{"compound": "Rh(acac)(CO)2* on the Rh(111) surface", "system": "acac: acetylacetonate", "method": "rev-vdW-DF2", "Rh–C bond length in the adsorbate [Å]": 2.03}